Computed values

CdO (space group F-43m), (110) surface, 5.5 Å film | RPBE+D3 (remark: doubtful: it includes the strain energy of another functional's geometry) | specific surface energy 0.92 J m-2; vs measured: CdO (Fm-3m): mean surface energy 0.5 J/m² (rough surface enthalpy from heat of dissolution of powder, heat of solution calorimetry)
YTaC2 (space group R-3m), (11-20) surface, 6.5 Å film | DFT (LDA) | specific surface energy 2.72 J m-2
monoclinic hafnium titanate (HfTiO4) (space group Pc), (010) surface plane, thickness t = 4.9 Å | MACE-MPA-0+D3(BJ) (machine-learned potential) | specific surface energy 0.98 J m-2
monoclinic Ta2W2Mo3 (110) surface (space group C2/m), thickness t = 13.1 Å | DFT (PBEsol) | specific surface energy 3.56 J m-2